initially bare 4H-SiC(11-20), after adsorbing 18.6 F per nm², 1.07 nm² cell by r2SCAN+rVV10 (remark: a rebuilt layer, which a real surface needn't reach) => mean Bader charge (added F bonded to 1 Si) -0.86 e, mean F-Si bond length (added F bonded to 1 Si) 1.575 Å
GaN(10-10) with all top-layer Ga capped by one F and all top-layer N by one H, plus 8.1 adsorbed HF per nm², 0.99 nm^2 surface supercell by r2SCAN+rVV10 (remark: a rebuilt layer, which a real surface needn't reach) => mean Bader charge (added F bonded to 1 Ga) -0.74 e, mean F-Ga bond length (added F bonded to 1 Ga) 1.789 Å
initially pristine α-MoO₃(010) with HF adsorbed at 10.8 nm⁻², 1.29 nm^2 surface supercell by r2SCAN+rVV10 (remark: a rebuilt layer, which a real surface needn't reach; the slab may be too thin) => mean Bader charge (added H bonded to 1 O) 0.68 e
Ge(100)-(2×1), with one H on each dimer atom, after adsorbing 1.6 HCl per nm², 1.28 nm² cell by r2SCAN+rVV10 (remark: a rebuilt layer, which a real surface needn't reach) => mean Bader charge (added Cl bonded to 1 Ge) -0.56 e, mean Cl-Ge bond length (added Cl bonded to 1 Ge) 2.190 Å
Si(100)-(2×1) passivated with one Br per dimer atom, in which 1.7 Br/nm² have been swapped for F, 1.18 nm^2 surface supercell by r2SCAN+rVV10 => mean Bader charge (added F bonded to 1 Si) -0.88 e, mean F-Si bond length (added F bonded to 1 Si) 1.601 Å